We ran PW91+SOC on SnSi3CGe3 (space group Amm2) and found that its density of electronic states g(E) within roughly 0.2 eV on either side of the Fermi level is 0.240 states/eV per atom. We ran DFT-PBEsol on Cu2CdTiS4 (space group I-42m) (-2.25% biaxial (110) strain at constant perpendicular cell length) and found that its mean nearest-neighbor separation is 2.269 angstrom, its minimum distance from Cd to its nearest neighbors is 2.473 angstrom and its d_max from Cd to its first coordination shell is 2.476 angstrom. When Ti2MnOs (space group Fm-3m) is calculated with SevenNet-0 (machine-learned potential), the volume per atom is 14.1 Å³ per atom. When NbC (Fm-3m) is measured, the bulk modulus is 296 GPa. When rock-salt NbC (space group Fm-3m) is calculated with DFT-PBE, the K_0 is 302 GPa. We ran DFT-PBE on YAl3O6 (space group C2/m) and found that its electron effective mass m* is 0.39 mₑ. We ran DFT-PBE on NbAs2 (space group Pa-3) and found that its density of electronic states g(E) within roughly 0.4 eV on either side of the Fermi level is 1.168 states/eV per atom. We ran BLYP on SrZrNi2Sb2 (space group R3m) and found that its density of electronic states g(E) within roughly 0.2 eV on either side of the Fermi level is 0.221 states/eV per atom. When BeZnSeTe (space group Pmm2) (+3.6% biaxial (100) strain at constant perpendicular cell length) is calculated with PBE+D3(BJ), the mean nearest-neighbor separation is 2.472 angstrom, the minimum distance from Se to its nearest neighbors is 2.420 angstrom and the d_max from Se to its first coordination shell is 2.461 angstrom.